DFT (r2SCAN) predicts that In in place of Ge at the interface of NiGe(010) on Ge(001) (0.78×10¹⁴ per cm²) (remark: an idealized interface; this method failed its lab check) has a segregation energy (from the interior of Ge) of -0.74 eV and a segregation energy (from the interior of NiGe) of -0.31 eV.
r2SCAN+rVV10 predicts that Cmc2₁ Si₂N₂O(010) on top of Im3̄m Nb(100) (remark: this method missed its lab check) has a static permittivity of the film along the normal of 6.13.